Calculated properties

Q: What does HSE give for a carbon-for-aluminum substitution complexed with a silicon-for-aluminum substitution in alpha-alumina (charge +1, spin 1/2, about C3 symmetry, nucleus: Al with 6 O at 1.80 to 2.14 Å, 3.12 Å from the atom with the most spin, mean of 3 alike) (remark: the isotropic part lacks core polarization)?
A: The ²⁷Al isotropic hyperfine coupling constant is 15.7 MHz and the ²⁷Al dipolar hyperfine coupling b (A$_∥$ = a$_{iso}$ + 2b) is 1.48 MHz.